First-principles data

rhombohedral SnAu2Mg4 in R-3m, lead-for-tin substitution, 1/4 substitution by LDA -> D(E) averaged from about 0.4 eV below to about 0.4 eV above E_F 0.328 states/eV per atom
tetragonal Al5NiFe4 in P4/mmm by PBEsol -> D(E) averaged from about 0.4 eV below to about 0.4 eV above E_F 0.953 states/eV per atom, spin polarization around the Fermi energy -47.67 %, highest spin moment of any atom 0.810 μB
tetragonal In2AuPd5 in I4/mmm by MGGAC (remark: doubtful) -> D(E) averaged from about 0.4 eV below to about 0.4 eV above E_F 0.408 states/eV per atom
G-phase Al12Mn, tungsten-for-manganese substitution, 1/4 substitution by HSE06 -> D(E) averaged from about 0.4 eV below to about 0.4 eV above E_F 0.233 states/eV per atom